With r2SCAN, we obtain for a vacancy on the oxygen sublattice next to a scandium substitutional on hafnium in m-hafnium(IV) oxide (O site, CN = 3 (Hf), d_avg = 2.08 Å, M = 0 μB (q = +1), 1 μB (q = 0), metastable at q = 0) (remark: the host also self-traps holes; such values missed their lab check) an emission width at 0 K (hole capture at charge 0) of 0.52 eV.
With HISS, we obtain for a titanium substitutional on silicon next to a phosphorus substitutional on carbon in 4H-carborundum (space group P6₃mc, hexagonal) (on the quasi-cubic site of C and the quasi-cubic site of Si, net spin 0 μB at charge +1 and 1 μB at charge 0) (remark: such values missed their lab check) an emission width at 0 K (electron capture at charge +1) of 0.42 eV and an emission width at 0 K (hole capture at charge 0) of 0.41 eV.
With HISS, we obtain for a vacancy on the oxygen sublattice next to a titanium substitutional on gallium in beta-gallium sesquioxide (space group C2/m, monoclinic) (Ga site with 6 O neighbours at a mean 2.00 Å and O site with 3 Ga neighbours at a mean 1.87 Å, magnetic moment 1 μ_B at q = +2 and 0 μ_B at q = +1, metastable configuration at q = +2) (remark: one charge is never the lowest (negative U); the pair isn't bound at some charges; the host also self-traps holes; such values missed their lab check) an emission width at 0 K (hole capture at charge +1) of 0.54 eV.